DFT results

compound & space group & case & lab value & method & remark & result \\
\hline
wurtzite MgO & - & sheared by +3.6% between the [1-100] and [0001] axes & - & PBEsol+D3 & - & harmonic average of the effective mass of holes over crystal directions 0.834 m_0 \\
Pb2SnGeF8 & P4mm & - & - & rVV10 & - & harmonic average of the effective mass of holes over crystal directions 3.412 m_0 \\
Sc2CaHfO6 & R3 & - & - & GGA-PBEsol & - & harmonic average of the effective mass of holes over crystal directions 2.159 m_0 \\
Al12P6As3BiSb2 & P1 & - & - & GGA-PBEsol & - & harmonic average of the effective mass of holes over crystal directions 0.235 m_0 \\
Li2VNbO6 & R-3 & - & - & PBE+U & - & harmonic average of the effective mass of holes over crystal directions 2.043 m_0 \\
In2Ga3ScN6 & P3m1 & - & - & GGA-PBEsol & - & harmonic average of the effective mass of holes over crystal directions 0.479 m_0 \\
Sb3AsSe3 & R3m & uniaxial strain ∥ [1-100]: +2.4% & - & DFT-LDA & doubtful & harmonic average of the effective mass of holes over crystal directions 0.729 m_0 \\
HfGeSi4N8 & R3m & - & - & GGA-PBE & - & harmonic average of the effective mass of holes over crystal directions 0.631 m_0 \\
thortveitite-type Zn2V2O7 & - & under an applied pressure of 3 GPa & - & DFT-LDA & doubtful & harmonic average of the effective mass of holes over crystal directions 2.130 m_0 \\
γ-CuI & - & under biaxial strain of +2% in the (111) plane, other dimensions fixed & unstrained CuI (F-43m): hole mass 1.4 m_e (from emission band temperature shift, exciton-electron collision emission) & GFN1-xTB (tight binding) & - & harmonic average of the effective mass of holes over crystal directions 0.958 m_0; strain energy 8.755 meV/atom; mean in-plane stress σ_∥ (positive = tensile) 2.257 GPa \\
Mg2PbGeO4 & Cm & - & - & DFT-LDA & doubtful: the cell isn't fully relaxed & harmonic average of the effective mass of holes over crystal directions 1.260 m_0 \\
Mo4SSeTe6 & Pm & uniaxial strain ∥ [010]: +0.5% & - & PBE+D3(BJ) & - & harmonic average of the effective mass of holes over crystal directions 1.286 m_0; strain energy 0.220 meV/atom; axial stress under uniaxial loading (tensile positive) 0.691 GPa \\
SiO2 & C2/c & (001)-plane biaxial strain: -2.25% & - & GGA-PBEsol & doubtful & harmonic average of the effective mass of holes over crystal directions 6.789 m_0 \\
MgZnAl4O8 & Cm & (001)-plane biaxial strain: -0.75% & - & r2SCAN meta-GGA & - & harmonic average of the effective mass of holes over crystal directions 3.268 m_0; strain energy 1.107 meV/atom; mean in-plane stress σ_∥ (positive = tensile) -2.221 GPa \\
GaYBN3 & P3m1 & - & - & GGA-PBEsol & - & harmonic average of the effective mass of holes over crystal directions 0.621 m_0 \\
Ba2AlTaO6 & P4/mmm & sheared by +3.6% between the [100] and [001] axes & - & GGA-PBE & doubtful & harmonic average of the effective mass of holes over crystal directions 1.516 m_0 \\
Cd2WMoO8 & P2 & uniaxial ε_[001] = +2.4%, ε_⊥ = 0 & - & PBE+rVV10L & doubtful & harmonic average of the effective mass of holes over crystal directions 1.781 m_0 \\
Ti2N2O & Cmc21 & - & - & rSCAN & doubtful & harmonic average of the effective mass of holes over crystal directions 2.023 m_0 \\
Ba2SrO3 & P-3m1 & - & - & GGA-PBE & doubtful & harmonic average of the effective mass of holes over crystal directions 1.083 m_0 \\
BaAg2ZrTe4 & Cmm2 & at 4 GPa & - & GLLB-SC & - & harmonic average of the effective mass of holes over crystal directions 0.480 m_0 \\
SnZnSSe & P3m1 & - & - & revPBE & doubtful & harmonic average of the effective mass of holes over crystal directions 0.603 m_0 \\
Ta2O5 & Pmmn & uniaxial ε_[001] = -1.5%, ε_⊥ = 0 & - & GGA-PBE & - & harmonic average of the effective mass of holes over crystal directions 2.165 m_0; strain energy 4.859 meV/atom; axial stress under uniaxial loading (tensile positive) -8.341 GPa \\
Al2SbBr & Cm & - & - & PBE+D3 & - & harmonic average of the effective mass of holes over crystal directions 0.748 m_0 \\
Bi2S3 & - & 2D sheet, under an in-plane biaxial strain of +1% & - & r2SCAN meta-GGA & - & harmonic average of the effective mass of holes over crystal directions 1.046 m_0; strain energy 1.627 meV/atom; mean in-plane stress (σ_xx + σ_yy)/2 (negative in compression) 0.965 N/m \\